| Formula | Symmetry | Theory | Volume [Å³ per atom] |
|---|---|---|---|
| MnHgCl2 (manganese mercury chloride) | C2/m | DFT-PBEsol | 25.5 |
| GeC2N4 | Pn-3m | vdW-DF3-opt2 | 23.4 |